Calculated properties

RPBE on r2SCAN geometries gives substitutional Bi on the Ta site in amorphous Ru50Ta50 (averaged over sites) (remark: not checked against measurements; a learned potential made the glass; only 2 sites gave a value; sites were chosen for an easy hop of the host's atom) an attractive interaction energy with a neighbouring Ta vacancy (negative if repulsive) of 0.39 eV and an activation barrier for a jump into an adjacent vacant Ta site of 0.17 eV.
r2SCAN meta-GGA predicts that substitutional Sb on the Ta site in amorphous TaC (averaged over sites) (remark: not checked against measurements; a learned potential made the glass; sites were chosen for an easy hop of the host's atom) has an attractive interaction energy with a neighbouring Ta vacancy (negative if repulsive) of 0.69 eV.
PBEsol on r2SCAN geometries gives substitutional Ag on the Ta site in amorphous Ta4N (averaged over sites) (remark: not checked against measurements; a learned potential made the glass; only 2 sites gave a value; sites were chosen for an easy hop of the host's atom) an attractive interaction energy with a neighbouring Ta vacancy (negative if repulsive) of 0.05 eV.
RPBE on r2SCAN geometries gives substitutional Ti on the Ta site in amorphous Ir45Ta55 (averaged over sites) (remark: not checked against measurements; a learned potential made the glass; only 2 sites gave a value; sites were chosen for an easy hop of the host's atom) an attractive interaction energy with a neighbouring Ta vacancy (negative if repulsive) of -0.03 eV and an activation barrier for a jump into an adjacent vacant Ta site of 0.28 eV.
RPBE on r2SCAN geometries predicts that Y on Ta's site in amorphous Ta2N (mean over sites) (remark: not checked against measurements; a learned potential made the glass; only 1 site gave a value; sites were chosen for an easy hop of the host's atom) has an attractive interaction energy with a neighbouring Ta vacancy (negative if repulsive) of 0.89 eV.
PBEsol on r2SCAN geometries gives Sn on Ta's site in amorphous Ta39Al14N47 (mean over sites) (remark: not checked against measurements; a learned potential made the glass; some hops don't start from their lowest state; sites were chosen for an easy hop of the host's atom) an attractive interaction energy with a neighbouring Ta vacancy (negative if repulsive) of 0.19 eV, an activation barrier for a jump into an adjacent vacant Ta site of 0.53 eV and a Q − Q_self for the vacancy hop, with Ta as the self-diffusing atom (barrier difference less binding) of -1.17 eV.
PBEsol on r2SCAN geometries gives Re on Ta's site in amorphous Ta4N (mean over sites) (remark: not checked against measurements; a learned potential made the glass; some hops differ from the host atom's; sites were chosen for an easy hop of the host's atom) an attractive interaction energy with a neighbouring Ta vacancy (negative if repulsive) of -0.27 eV and a Q − Q_self for the vacancy hop, with Ta as the self-diffusing atom (barrier difference less binding) of 1.04 eV.
RPBE on r2SCAN geometries predicts that substitutional Sb on the Ta site in amorphous Ta40W35Si25 (averaged over sites) (remark: not checked against measurements; a learned potential made the glass; only 1 site gave a value; sites were chosen for an easy hop of the host's atom) has an attractive interaction energy with a neighbouring Ta vacancy (negative if repulsive) of 0.64 eV, an activation barrier for a jump into an adjacent vacant Ta site of 0.04 eV and a Q − Q_self for the vacancy hop, with Ta as the self-diffusing atom (barrier difference less binding) of -1.02 eV.
RPBE on r2SCAN geometries predicts that Au on Ta's site in amorphous TaB2 (mean over sites) (remark: not checked against measurements; a learned potential made the glass; some hops differ from the host atom's; only 2 sites gave a value; sites were chosen for an easy hop of the host's atom) has an attractive interaction energy with a neighbouring Ta vacancy (negative if repulsive) of 0.36 eV.
RPBE on r2SCAN geometries gives substitutional Si on the Ta site in amorphous Ta50N32O18 (averaged over sites) (remark: not checked against measurements; a learned potential made the glass; some hops don't start from their lowest state; some hops differ from the host atom's; only 2 sites gave a value; sites were chosen for an easy hop of the host's atom) an attractive interaction energy with a neighbouring Ta vacancy (negative if repulsive) of 0.08 eV.
RPBE on r2SCAN geometries gives Sb on Ta's site in amorphous Ta50N32O18 (mean over sites) (remark: not checked against measurements; a learned potential made the glass; some hops differ from the host atom's; sites were chosen for an easy hop of the host's atom) an attractive interaction energy with a neighbouring Ta vacancy (negative if repulsive) of 0.04 eV.
RPBE on r2SCAN geometries predicts that substitutional Y on the Ta site in amorphous Ta75Si25 (averaged over sites) (remark: not checked against measurements; a learned potential made the glass; only 1 site gave a value; sites were chosen for an easy hop of the host's atom) has an attractive interaction energy with a neighbouring Ta vacancy (negative if repulsive) of 0.93 eV, an activation barrier for a jump into an adjacent vacant Ta site of 0.36 eV and a Q − Q_self for the vacancy hop, with Ta as the self-diffusing atom (barrier difference less binding) of -1.35 eV.